OH adsorbed on Mo(110) precovered with 2.3 (Cp) per nm², 1.75 nm² cell / r2SCAN+rVV10//rev-vdW-DF2 (remark: the same calculation in rev-vdW-DF2 missed its lab check on clean surfaces) / reaction energy of formation from gaseous H₂O and gaseous H₂: -1.38 eV
isolated system of one neutral selenium atom and one neutral iridium atom, lowest electronic state found, spin-unrestricted / scalar-relativistic Hartree-Fock (remark: unlike r2SCAN's) / N↑ − N↓ at 1.2 Å separation: 3 / N↑ − N↓ at 1.8 Å separation: 3
single interstitial Co atom in a-InGaZnO₄, mean over cells' lowest sites / PBEsol on r2SCAN geometries (remark: not checked against measurements; a learned potential made the glass; an electronic state is unsure) / ε(2+/3+) − Ev: 0.72 eV
cation-codoped polar orthorhombic ZrO₂ containing Ca (6.25% of cation sites) and W (6.25% of cation sites), stress-free, one quasi-random Zr28Ca2W2O64 cell / r2SCAN+rVV10 / direction-averaged clamped-strain static permittivity: 26.6 / long-axis (a) static dielectric constant, strain-clamped: 22.2 / static dielectric constant along b at fixed strain: 28.5 / static relative permittivity εr along the polar c-axis at constant strain: 29.0
clean W(110) surface, O atom (bonded to 3 W of the surface) of reacted NO (split into N (on W) and O (on W)), coverage 0.88 per nm² / PBEsol ΔSCF on r2SCAN+rVV10 geometries (remark: not checked against measurements; other products may be lower) / O 1s binding energy shift relative to O bonded to 2 H in gas-phase H₂O, with the work function of the adsorbate-free surface added: -4.16 eV
alpha-quartz SiO2 [P3221], N on O's site next to interstitial Cu, charge +1, spin 1/2, about C1 symmetry, nucleus: O with 2 Si at 1.63 to 1.67 Å and 1 Cu at 2.31 Å, 2.31 Å from the atom with the most spin / r2SCAN on HSE06 geometries / ¹⁷O quadrupole coupling constant: -4.54 MHz / ∫(ρ↑ − ρ↓) dV over the atom's Voronoi cell: 0.043 electrons
the reaction AlBr2* → AlBr* + Br* on Al-terminated Al3Ti(110) / RPBE//rev-vdW-DF2 (remark: this method puts whole depositions too far uphill) / reaction energy relative to isolated adsorbed species, without coadsorbate interactions: 0.24 eV
the aqueous oxidation of the Ge-Sn bond of GeH3-SnH3 (a cluster model of GeSn) by peracetic acid, 3 further explicit waters, etchant at 1 mol/L, one-step oxidation / ωB97M-V/SMD//B3LYP-D4 (remark: this method missed its lab check; the change with temperature is unreliable; B3LYP-D4 and ωB97M-V disagree, so the saddle may be misplaced; probably too high, as this functional overestimates saddles with a long O-O bond) / Gibbs energy of activation at 80 °C taken as the largest increase from the reactants or any preceding minimum: 147.6 kJ/mol / log10 k (Eyring, per bond, k in s⁻¹, 80 °C, 1 M etchant): -9.0
zircon-type HfSiO₄, Hf vacancy (VHf), charge -1, spin 1/2, about C1 symmetry, nucleus: Si with 4 O at 1.63 Å, 3.45 Å from the atom with the most spin / DD-PBE0 on HSE06 geometries (remark: this charge is never the stable one) / ∫(ρ↑ − ρ↓) dV over the atom's Voronoi cell: 0.000 electrons
one Cs atom on free-standing monolayer 1H-MoS2 with O in place of one S of the upper face / rev-vdW-DF2 on r2SCAN+rVV10 geometries (remark: not checked against measurements) / crossing barrier from the upper face to the lower face, with the landed adatom as initial state: 13.03 eV / penetration barrier from below, relative to the landing site: 12.54 eV
gas-phase dissociative electron attachment e⁻ + SeH(NMe2) → Se(NMe2)⁻ + H / B2GP-PLYP-D3(BJ)//ωB97X-D3(BJ) (remark: not checked against measurements) / thermochemical onset at 0 K: 1.26 eV
HfO₂(-111) (monoclinic phase, bare surface), etch step SF4(g) → F (on 1 Hf) + SF3 (on 2 Hf and 1 O) (SF4 breaking its S-F bond), 1.31 nm² cell / HSE06-D3(BJ)//r2SCAN+rVV10 (remark: not checked against measurements) / E(product) − E(separated reactants): -2.86 eV